Simulation summary

At the WC level, La2NTe (#129) shows a volume per atom of 26.0 Å³ per atom.
At the HSE06 level, the neutral v_{In} defect in Ca3InO (#221) (simulation box of 35 atoms) shows a near-Fermi-level density of states (DOS, window half-width ≈ 0.4 eV) of 0.366 states/eV per atom.
At the PBEsol level, the Li_{Ge} defect (site 1 of 3) in Ge3S2Se3Sn2 (#8) (1/9 substitution) shows a calculated energy gap between occupied and unoccupied states of 0.000 eV.
At the r2SCAN level, the Mg_{Ti} defect in Ag2HfS6Ti2 (#162) (x_Mg = 16.7%) shows a lattice constant a of 6.164 Å, a c-axis lattice parameter of 6.476 Å, an average distance from the dopant site to its 6 nearest neighbors of 2.562 Å and a lattice volume change on a per-atom basis of 0.897 %.
According to LDA, rhombohedral Ni3Se2 (#155) has a near-Fermi-level density of states (DOS, window half-width ≈ 0.2 eV) of 0.421 states/eV per atom.
At the r2SCAN level, the (001) facet of Co8Ga (#139) (5.2 Å thick film) shows a near-Fermi-level density of states (DOS, window half-width ≈ 0.2 eV) of 0.545 states/eV per atom, a spin polarization P close to the Fermi level of -47.28 % and a largest local spin magnetic moment μ_spin of 1.990 μ_B.
At the r2SCAN+D3(BJ)+SOC level, the Bi_{Sb} defect in Sb2TiV5 (#115) (1/8 substitution) (remark: doubtful: it includes the strain energy of another functional's geometry) shows a ΔE_sub of 1.55 eV.
At the r2SCAN+SOC level, the neutral v_{Ge} defect in Cu2GeSe3 (#157) (36-atom host supercell, chemical potentials taken from the elemental phases) (remark: doubtful: it includes the strain energy of another functional's geometry) shows a ΔEf of -0.22 eV.
At the r2SCAN level, the neutral v_{S} defect (next to 3 Sc and 3 Zr) in S3Sc2Zr (#194) (36-atom host supercell, chemical potentials taken from the elemental phases) shows a ΔEf of 3.88 eV.
At the vdW-DF-C09 level, the (311) facet of Pd (#225) (8.2 Å thick film) (remark: doubtful: it includes the strain energy of another functional's geometry) shows a γ_surf of 2.27 J/m2. Experiment gives Pd (fcc, Fm-3m) a mean surface energy of 2.1 J/m².
At the PBEsol level, a (110) film of HfPtPb (about 11 Å thick, with Sn for the outermost Pb) shows a mean distance to the closest neighbouring atom of 2.706 Å, a vertical distance between the top and bottom atoms of 9.491 Å and a distance from a substituent to the closest unsubstituted atom of the slab of 2.838 Å.
At the PBEsol+DMFT level, the (110) surface of CrIrGa2 (Fm-3m) (4.3 Å film) shows a largest local d moment surviving at long times in the paramagnet of 4.139 μ_B and a largest instantaneous d-shell moment m_inst of 4.256 μ_B.